Calculated properties

Task: estimate the AM05 result for Sc2HfN (Immm, orthorhombic) (remark: doubtful: it includes the strain energy of another functional's geometry).
Answer: heat of formation -0.95 eV/atom